First-principles data

- Pt-Ag compound Pt5Ag7 in Pm, No. 6, neutral point defect O_i, 36-atom supercell: r2SCAN largest shift of a host atom 0.242 Å
- Na2NiVF7 in Imma, neutral F vacancy (next to 1 V), 44-atom cell: r2SCAN (remark: not the ground state) largest shift of a host atom 0.397 Å
- potassium strontium rhodium hydride KSrRhH6 in F-43m, No. 216, neutral point defect H_i, 36-atom supercell: r2SCAN largest shift of a host atom 0.336 Å
- lanthanum aluminum silicide LaAl2Si2 in P-3m1, No. 164, neutral point defect N_i, 45-atom supercell: r2SCAN largest shift of a host atom 0.292 Å
- Cu2ZnAlSe4 in I-42m, neutral Se interstitial, 32-atom cell: r2SCAN largest shift of a host atom 0.998 Å
- BaMg7Al5 in Cm, neutral Al interstitial, 26-atom cell: r2SCAN largest shift of a host atom 1.983 Å
- cesium rhodium fluoride Cs3RhF6 in R-3, No. 148, neutral point defect Rh_i, 30-atom supercell: r2SCAN largest shift of a host atom 0.595 Å
- SrRh6SiAs3 in P-6m2, No. 187, neutral point defect As_i, 33-atom supercell: r2SCAN largest shift of a host atom 0.418 Å
- Sc2Ni3Sn2 in R3m, neutral Ni vacancy (8-fold site), 28-atom cell: r2SCAN largest shift of a host atom 0.120 Å
- Ti2V2CrC5 in R3m, neutral Ti-on-V antisite (site 2 of 2), 40-atom cell: PBEsol (remark: doubtful: the cells may differ in a second way, such as a distortion that only some of them made, so their differences needn't come from the stated change) largest shift of a host atom 0.133 Å
- hafnium vanadium sulfide HfVS4 in P-3m1, No. 164, neutral point defect Hf_V, 36-atom supercell: rVV10 (remark: doubtful: the cells may differ in a second way, such as a distortion that only some of them made, so their differences needn't come from the stated change) largest shift of a host atom 0.148 Å
- RbAgInCl6 in C2, neutral He interstitial, 27-atom cell: PBEsol largest shift of a host atom 0.048 Å
- Y2CoNiB2N2 in P-4m2, No. 115, neutral point defect Co_i, 32-atom supercell: PBEsol largest shift of a host atom 1.471 Å
- Cu4TiTe4 in I-42m, neutral Li interstitial, 36-atom cell: r2SCAN largest shift of a host atom 0.089 Å
- Ni2AuSn4 in R-3m, neutral Ni interstitial, 28-atom cell: r2SCAN largest shift of a host atom 0.122 Å
- Ga4NP2Sb in P3m1, No. 156, neutral point defect Va_Ga (next to 3 P), 32-atom supercell: r2SCAN largest shift of a host atom 2.145 Å
- calcium palladium gold silicide Ca2Pd3AuSi4 in P-4m2, No. 115, neutral point defect C_i, 30-atom supercell: PBEsol largest shift of a host atom 0.590 Å
- Fe2Pd7 in Fmmm, neutral H interstitial, 27-atom cell: PBEsol largest shift of a host atom 0.054 Å
- zirconium nitride Zr3N2 in R-3c, No. 167, neutral point defect N_i, 30-atom supercell: r2SCAN largest shift of a host atom 0.115 Å
- Mg-Mn-Au compound MgMnAu14 in P4/mmm, No. 123, neutral point defect O_i, 32-atom supercell: r2SCAN largest shift of a host atom 0.367 Å
- BiSAt in P2_1/m, No. 11, neutral point defect Cu_i, 24-atom supercell: r²SCAN+D3(BJ) largest shift of a host atom 0.397 Å
- YbPdBi in F-43m, neutral Yb-on-Bi antisite, 24-atom cell: r2SCAN largest shift of a host atom 0.103 Å
- CaMn2NAs in Cmcm, No. 63, neutral point defect B_i, 30-atom supercell: r2SCAN largest shift of a host atom 0.194 Å
- Ga5AlN4As2 in Cm, No. 8, neutral point defect Va_Ga (site 3 of 5), 36-atom supercell: r2SCAN largest shift of a host atom 0.516 Å